Calculated properties

r²SCAN ΔSCF on r²SCAN+rVV10 geometries gives a surface Si atom (bonded to 3 Si, and to C of the adsorbate; 1.9 Å below the adsorbate-free surface's top heavy atom) beside reacted AlMe2(OiPr) (split into C4H10AlClO (with Cl from the slab, with no bond to the surface) and CH3 (on Si)) on Si(100)-(2×1):Cl with Cl–Si–Si–Cl dimers (areal coverage of 0.85 per square nanometer) (remark: its lab check passed, but had no case like this; other products may be lower) a Si 2p3/2 core-level binding energy (CLBE, from the surface's pre-adsorption vacuum level, aligned to one measured peak) of 105.12 eV, a binding energy offset of the silicon 2p3/2 photoemission peak from the substrate's own peak of 0.19 eV, an initial-state contribution to the substrate-referenced silicon 2p3/2 binding-energy shift of -0.02 eV and a final-state contribution to the Si 2p3/2 core-level shift relative to the substrate peak of 0.21 eV.
r²SCAN ΔSCF on r²SCAN+rVV10 geometries gives a surface Si atom (bonded to 3 O, and to C of the adsorbate; 1.4 Å below the adsorbate-free surface's top heavy atom) beside reacted CF2 (inserted into a surface Si-O bond) on amorphous SiO2 with 4.1 OH per nm² (coverage 0.69 per nm²) (remark: its lab check passed, but had no case like this; one small patch, and a learned potential made the glass; the surface is metastable, as it has a lower form; other products may be lower) a Si 2p3/2 core-level binding energy (CLBE, from the surface's pre-adsorption vacuum level, aligned to one measured peak) of 108.31 eV, a binding energy offset of the silicon 2p3/2 photoemission peak from the substrate's own peak of -0.55 eV, an initial-state contribution to the substrate-referenced silicon 2p3/2 binding-energy shift of -0.58 eV and a final-state contribution to the Si 2p3/2 core-level shift relative to the substrate peak of 0.03 eV.